Computed values

Task: estimate the r2SCAN shifted to the HSE06 gap + SOC result for beryllium telluride in R-3m, No. 166.
Answer: n(0) 2.47, electronic dielectric constant 6.12, n(589 nm) 2.61, birefringence in the long-wavelength limit 0.067, optical birefringence at 589 nm 0.084 and lowest photon energy with direct absorption coefficient α_dir ≥ 1 μm⁻¹ 3.71 eV
Experiment gives BeTe (F-43m) a refractive index of 2.65 (at 589 nm). Experiment gives BeTe (zinc blende, F-43m) an electronic permittivity of 7 (298 K, infrared reflection).

Q: What does DFT (r2SCAN) give for Ti₂TaAuC in P4/mmm, No. 123?
A: The minimum titanium–carbon bond distance d_min is 2.08 Å, the minimum tantalum–carbon bond distance d_min is 2.13 Å and the minimum tantalum–gold bond distance d_min is 2.95 Å.

Task: estimate the r2SCAN+rVV10 result for RbHgScCl₆ in P-31c, No. 163.
Answer: cell volume per atom 30.5 Å3/atom

Task: estimate the r2SCAN+U result for LaBi₄Fe₅O₁₅ in P1, No. 1.
Answer: electron density-of-states effective mass 2.4 m₀, conduction-band effective DOS at 300 K 9.1e+19 cm^-3, energy separation to the next conduction band of the same spin 0.05 eV, energy separation to the opposite-spin conduction band minimum 0.03 eV, valence-band hole effective mass 4.5 m₀ and m*_DOS,h 6.0 m₀

Q: What does DFT (r2SCAN) give for CaPtIrO₆ in P-31c, No. 163?
A: The electron occupation of the 5d subshell per platinum atom is 7.5, the Pt 5d-band center vs. VBM (occupied states) is -4.00 eV, the electron occupation of the 5d subshell per iridium atom is 6.2, the Ir 5d-band center vs. VBM (occupied states) is -4.74 eV, the electron occupation of the 2p subshell per oxygen atom is 4.9 and the O 2p-band center vs. VBM (occupied states) is -3.63 eV.

Q: What does DFT (r2SCAN) give for ScZrSnC in P6₃mc, No. 186?
A: The density of electronic states at ε_F is 0.25 per eV per atom.

Task: estimate the DFT (r2SCAN) result for Ca₂Au₅Ge₂ in P4/mmm, No. 123.
Answer: average QTAIM charge of Ca 1.46 e, average QTAIM charge of Au -0.62 e and average QTAIM charge of Ge 0.09 e

Task: estimate the DFT (r2SCAN) result for Li₃NdSe₃ in R-3, No. 148 (remark: 4f levels left out).
Answer: computed E_g (direct) 3.08 eV